DFT results

mBEEF predicts that Cd6Rh2Pt (space group P-3m1, trigonal) has an average volume per atom of 17.8 Å³ per atom.